[HISS] Cu2 La3 Ni7 (C2/m): mean density of states in a window of roughly ±0.4 eV centred on E_F = 0.394 states/eV per atom
[LDA] GaSn7Si6Ge10 (P1), close pair (remark: doubtful): mean density of states in a window of roughly ±0.4 eV centred on E_F = 0.129 states/eV per atom
[r2SCAN] Te3 Ti2 (R-3), P replacing Te, 1 of 18 replaced: mean density of states in a window of roughly ±0.4 eV centred on E_F = 0.709 states/eV per atom
[PBEsol] Ga1 Pt4 Sc5 (P4/mmm): mean density of states in a window of roughly ±0.4 eV centred on E_F = 0.622 states/eV per atom
[vdW-DF] Nb1 Se5 Te3 W3 (P3m1), neutral Se vacancy defect (site 1 of 5), 36-atom supercell: mean density of states in a window of roughly ±0.4 eV centred on E_F = 0.289 states/eV per atom
[WC] Zr3Pt4 (R-3): mean density of states in a window of roughly ±0.4 eV centred on E_F = 0.667 states/eV per atom
[r2SCAN+D3(BJ)] beta-PdCu, Si replacing Pd, 1 of 16 replaced: mean density of states in a window of roughly ±0.4 eV centred on E_F = 0.493 states/eV per atom
[vdW-DF-C09] Ge4 Ir3 Pt1 (Pm), neutral native Ge interstitial, 32-atom supercell: mean density of states in a window of roughly ±0.4 eV centred on E_F = 0.210 states/eV per atom
[r2SCAN] B2 FeSi, Ge replacing Si, 1 of 16 replaced: mean density of states in a window of roughly ±0.4 eV centred on E_F = 0.437 states/eV per atom
[r2SCAN] Al1 As1 Ga2 P2 (Fmmm): mean density of states in a window of roughly ±0.4 eV centred on E_F = 0.412 states/eV per atom
[r2SCAN-L] Pt8 Ti1 (I4/mmm), Au replacing Pt (next to 11 Pt and 1 Ti), Au doping level: 6.25%: mean density of states in a window of roughly ±0.4 eV centred on E_F = 0.809 states/eV per atom
[r2SCAN] Mo4GaGeC2 (P-6m2), Zn substituting for Ge, 1 in 4: mean density of states in a window of roughly ±0.4 eV centred on E_F = 0.523 states/eV per atom
[rMS-RPBEl] Pt3Pd7 (P-1), Ag substituting for Pd (site 1 of 4), 1 in 21: mean density of states in a window of roughly ±0.4 eV centred on E_F = 1.539 states/eV per atom
[r2SCAN+SOC] Al1 C1 N1 Nb1 (P3m1): mean density of states in a window of roughly ±0.4 eV centred on E_F = 0.160 states/eV per atom
[r2SCAN+SOC] La2Au3ZnGa4 (P-4m2), Ge substituting for Ga (site 1 of 3), 1 in 16: mean density of states in a window of roughly ±0.4 eV centred on E_F = 0.413 states/eV per atom
[HSE06] Zr2Sn (P63/mmc), Mo substituting for Zr (11-fold site), 1 in 24: mean density of states in a window of roughly ±0.4 eV centred on E_F = 0.479 states/eV per atom